DFT results

cubic Al12W(3 1 0) (Im-3) | DFT (r2SCAN) | surface energy γ: 1.29 J/m²
tetragonal LiCs4SiO4(2 1 0) (P-4) | DFT-PBE | surface energy γ: 0.04 J/m²
tetragonal Sn5Au4Rb(1 0 1) (I-4) | DFT (r2SCAN) | surface energy γ: 0.42 J/m²
TaV (Cmmm), (001) surface | r2SCAN+rVV10 | surface energy γ: 2.65 J/m²
monoclinic CuSrC(1 1 -1) (C2/m) | DFT (r2SCAN) | surface energy γ: 0.73 J/m²
ilmenite-type VCuO3(10-11) (R-3) | r2SCAN+rVV10 | surface energy γ: 1.04 J/m²
SrPd5 (P6/mmm), (20-21) surface | DFT (r2SCAN) | surface energy γ: 1.37 J/m²
AcAlSi (Imma), (100) surface | DFT (r2SCAN) | surface energy γ: 0.98 J/m²
tetragonal Rh2BaP2(0 0 1) (I4/mmm) | DFT (r2SCAN) | surface energy γ: 0.69 J/m²
tetragonal BeCsPSe4(1 3 0) (I-4) | r2SCAN+rVV10 | surface energy γ: 0.24 J/m²
BaSr2Pd3 (Cmcm), (010) surface | r2SCAN+rVV10 | surface energy γ: 0.41 J/m²
tetragonal BiLa4(1 1 0) (I4/m) | r2SCAN+rVV10 (remark: perhaps lowered by a distortion) | surface energy γ: 0.83 J/m²